Computed values

At the r2SCAN level, the (2 1 2) Pd4Se surface (P-421c) shows a surface energy per unit area of 1.22 J/m2.

At the r2SCAN level, the (0 1 0) Ge3Nb3Sc2 surface (Amm2) shows a surface energy per unit area of 1.81 J/m2.

At the r2SCAN level, the (10-12) Pb3Sc5 surface (P63/mcm) shows a surface energy per unit area of 1.08 J/m2.

According to r2SCAN, the (10-10) Fe2Ge3Mn3 surface (P63/mcm) has a surface energy per unit area of 1.31 J/m2.

At the r2SCAN level, the (1 0 0) Ga20La11O48Sb surface (F222) (remark: may be polar) shows a surface energy per unit area of 1.61 J/m2.

At the r2SCAN+rVV10 level, the (1 0 2) GaHf4P surface (P4/mcc) shows a surface energy per unit area of 2.47 J/m2.

At the r2SCAN level, the (11-22) surface of Mg2ZrIr3 (P-3m1) shows a surface energy per unit area of 2.32 J/m2.

At the r2SCAN level, the (0001) In4O9Sc2 surface (P-3c1) shows a surface energy per unit area of 1.37 J/m2.

At the LDA level, the (1 0 1) Cr4Mo5 surface (I4/mmm) (no spin) shows a surface energy per unit area of 3.46 J/m2.

According to r2SCAN+rVV10, the (411) surface of Ba4Hf3TiO12 (Im-3m) has a surface energy per unit area of 1.51 J/m2.

According to r2SCAN+rVV10, the (1 0 1) PbS3 surface (P21/m) has a surface energy per unit area of 0.26 J/m2.

According to r2SCAN+rVV10, the (-1 1 1) Ca35N12TaTe18 surface (P1) has a surface energy per unit area of 0.83 J/m2.

According to r2SCAN, the (1 1 2) Ga11Ti4Zn surface (P4mm) has a surface energy per unit area of 1.30 J/m2.

At the r2SCAN level, the (3 0 1) Al7N16SbTi8 surface (P-1) shows a surface energy per unit area of 1.14 J/m2.

According to r2SCAN, the (112) surface of Sc2Pd2In (P42/mnm) has a surface energy per unit area of 1.35 J/m2.

According to r2SCAN, the (2 0 1) B10FeTh2 surface (Pbam) (no spin) has a surface energy per unit area of 1.98 J/m2.

According to r2SCAN+rVV10, the (41-50) surface of Lu3Pd4 (R-3) has a surface energy per unit area of 1.65 J/m2.

At the r2SCAN level, the (0 0 1) Ir2Ti2Y surface (I4/mmm) shows a surface energy per unit area of 1.70 J/m2.

At the r2SCAN level, the (1 0 0) CdO3Zn2 surface (Cmc21) shows a surface energy per unit area of 1.07 J/m2.

At the r2SCAN level, the (21-31) hexagonal AlGdPd surface shows a surface energy per unit area of 1.35 J/m2.

According to r2SCAN, the (1 0 1) Bi3O28PY12 surface (C2/m) has a surface energy per unit area of 1.02 J/m2.

According to r2SCAN, the (0 0 1) AsPdTl surface (P4/nmm) has a surface energy per unit area of 0.12 J/m2.

At the r2SCAN level, the (2 1 1) Cu2InLa2 surface (P4/mbm) shows a surface energy per unit area of 0.97 J/m2.

According to r2SCAN+rVV10, the (11-22) CuSb3Ti5 surface (P63/mcm) has a surface energy per unit area of 1.70 J/m2.